First-principles data

Formula; Symmetry; System; Method; Result
BaAs2O6; #15; +1.5% [001] uniaxial strain; HSE06; "longest O–neighbour distance in the first coordination sphere 1.883 Å; average lateral strain -0.509 %"
MnGa2SbO8; Cmmm; at 15 GPa; r²SCAN; "longest O–neighbour distance in the first coordination sphere 1.979 Å; volumetric change -5.973 %"